Calculated properties

With HSE06@PBE, we obtain for ordered Cd0.5Hg0.5S [P3m1] (+1.6% (10-10) biaxial strain) a theoretical lowest direct bandgap of 1.038 eV.
Calculations on In3GaYN5 [R3m] with BLYP (remark: doubtful: it includes the strain energy of another functional's geometry) yield a formation energy of -0.38 eV per atom.